DFT results

* AlB2N3 in I-4m2: PBEsol lattice constant a 2.707 Å, lattice constant c 11.92 Å
* Cd2HgSSe2 in Imm2, Al substitutional on Hg (AlHg), 1 of 5 replaced: PBEsol lattice constant a 4.234 Å, lattice constant b 4.282 Å, lattice constant c 17.82 Å, mean distance from the doped site to its 4 nearest neighbours 2.359 Å, change in volume per atom -0.908 %
* AgInAsCl in P3m1: r2SCAN lattice constant a 4.286 Å, lattice constant c 7.062 Å
* Ge4Si in I-4m2, Bi substituting for Si, 1 in 6: r2SCAN lattice constant a 4.021 Å, lattice constant c 28.34 Å, mean distance from the doped site to its 4 nearest neighbours 2.722 Å, change in volume per atom 3.161 %
* anatase-type SnO2 in I41/amd: LDA lattice constant a 3.979 Å, lattice constant c 10.21 Å, density 6.194 g/cm³, mean distance to the nearest neighbour 2.047 Å, shortest distance between two atoms 2.047 Å [lab value: SnO2 (cassiterite, P42/mnm): density 7 g/cm³ (synthetic)]
* α-Si3N4, S substitutional on N (SN) (site 1 of 4), 1 of 16 replaced: PBEsol lattice constant a 7.864 Å, lattice constant c 5.705 Å, mean distance from the doped site to its 3 nearest neighbours 2.091 Å, change in volume per atom 4.689 %
* tetragonal MgF2: PBEsol lattice constant a 4.626 Å, lattice constant c 3.055 Å [lab value: a = 4.621 Å (tetragonal)]
* ordered Cd0.6Hg0.2Zn0.2Se in P1, Br substitutional on Se (BrSe) (site 4 of 6), 1 of 20 replaced: r2SCAN lattice constant a 7.439 Å, lattice constant b 7.437 Å, lattice constant c 11.38 Å, mean distance from the doped site to its 4 nearest neighbours 2.918 Å, change in volume per atom 1.722 %